Calculated properties

With DFT (PBEsol), we obtain for beryllium zinc telluride (Be3ZnTe4) [#160] a minimum optical phonon frequency ω_min at the Γ point (imaginary modes negative) of 43.50 cm⁻¹, a mean electronic dielectric constant ε∞ of 7.864, a directionally averaged long-wavelength refractive index of 2.804 and an extraordinary minus ordinary refractive index of 0.018. With DFT-LDA, we obtain for Al2SbAs [P-4m2] a minimum optical phonon frequency ω_min at the Γ point (imaginary modes negative) of 76.77 cm⁻¹. With MACE-MPA-0+D3(BJ) (machine-learned potential), we obtain for yttrium scandium gallium nitride (YSc3GaN5) [#160] a minimum optical phonon frequency ω_min at the Γ point (imaginary modes negative) of 89.81 cm⁻¹. With DFT (PBE), we obtain for tungsten molybdenum selenide (W3MoSe12) [#123] a minimum optical phonon frequency ω_min at the Γ point (imaginary modes negative) of -87.89 cm⁻¹. Calculations on Na4BN2Cl [#123] with DFT (PBEsol) yield a minimum optical phonon frequency ω_min at the Γ point (imaginary modes negative) of 91.00 cm⁻¹. With PBE+D3(BJ), we obtain for SnSeTe [#186] a minimum optical phonon frequency ω_min at the Γ point (imaginary modes negative) of -52.54 cm⁻¹. With PBE+D3, we obtain for HAsS3 [#148] a minimum optical phonon frequency ω_min at the Γ point (imaginary modes negative) of -1121 cm⁻¹. With DFT-LDA, we obtain for sodium copper iodide (NaCuI2) [#123] a minimum optical phonon frequency ω_min at the Γ point (imaginary modes negative) of -56.02 cm⁻¹.